First-principles data

With rev-vdW-DF2, we obtain for adsorbed N₂H₄ on a molybdenum (110) surface already covered with 1.1 ethylbenzene molecules per square nanometer (1.75 nm² cell, PhEt: ethylbenzene) a shortest bond from adsorbate N to surface Mo of 2.28 Å, a N-H bond length within the adsorbate of 1.03 Å and a N-N bond length within the adsorbate of 1.47 Å.